Computed values

When an In atom (bonded to 4 O; 2.91 Å from the defect) at interstitial H (charge +1; as a hydroxyl; nearest metals Zn at 2.3 Å, In at 2.6 Å, In at 2.6 Å, Zn at 2.6 Å and In at 2.9 Å) in indium zinc oxide (amorphous, 2 In per 1 Zn) is calculated with LAK on r2SCAN geometries (remark: such values missed their lab check, which had only other elements; a learned potential made the glass), the nuclear quadrupole interaction constant C_Q(¹¹⁵In) is -187 MHz.
We ran r2SCAN ΔSCF on r2SCAN+rVV10 geometries on a Cl atom (bonded to Si of the surface) of reacted SiHCl3 (split into Cl2H2OSi (with OH from the slab, with no bond to the surface) and Cl (on Si)) on Si(100)-(2×1), with one OH and one H on each dimer, and every OH on the same side of the row (coverage 0.85 per nm²) (remark: not checked against measurements; other products may be lower) and found that its Cl 2p3/2 binding energy shift relative to Cl bonded to Si in gas-phase SiHCl3 is -3.02 eV, its initial-state contribution to the Cl 2p3/2 core-level shift relative to Cl bonded to Si in gas-phase SiHCl3 is -0.85 eV and its final-state component ΔE_final of the Cl 2p3/2 shift from Cl bonded to Si in SiHCl3 gas is -2.17 eV.
When a vanadium atom occupying an indium lattice site in c-In2O3 (C2-symmetric In site, charge +2, no free-carrier scattering, 1e20 defects/cm³, 300 K, relaxation-time approximation) is calculated with HSE06 (partly with r2SCAN force constants) + T-matrix and Boltzmann transport (remark: the same calculation in r2SCAN missed its lab check on dopants that give free carriers; the defect's scattering is probably a little low), the upper cutoff frequency for 50% of the cumulative phonon thermal conductivity is 1.2 THz and the phonon mean free path at 50% cumulative thermal conductivity is 150 nm.
We ran DFT-r2SCAN on an O atom (bonded to 3 Ga; 3.94 Å from the defect) at interstitial H (charge +1; as a hydroxyl; nearest metals Ga at 2.4 Å, Ga at 2.5 Å, In at 2.5 Å, Ga at 2.8 Å and Ga at 2.9 Å) in amorphous In-Ga oxide (In:Ga = 1:5) (remark: such values missed their lab check; a learned potential made the glass) and found that its ¹⁷O quadrupolar coupling constant C_Q is 6.16 MHz and its quadrupolar asymmetry is 0.65.